HSE06 run on Cd3Hg2S5 in R3m finished: a-axis length = 4.174 Å, lattice parameter c = 51.07 Å, density = 5.812 g/cm³, average nearest-neighbor distance = 2.554 Å, d_min(Hg–first shell) = 2.560 Å, maximum distance from Hg to its first-shell neighbors = 2.564 Å
MN15 run on scheelite-type HfGeO4, +2.4% uniaxial strain along [100] finished: theoretical bandgap energy = 8.07 eV